First-principles data

amorphous HfO2 surface at a coverage of 6.7 OH per nm², surface Hf atom (bonded to 6 O, and to N of the adsorbate; 3.2 Å below the adsorbate-free surface's top heavy atom) beside intact adsorbed SiMe3(NMe2), adsorption density 0.84 nm⁻²; HSE06 ΔSCF on r²SCAN+rVV10 geometries (remark: its lab check passed, but had no case like this; one small patch, and a learned potential made the glass; less sure for a transition metal in a compound); Hf 4f7/2 CLS relative to the substrate component 0.30 eV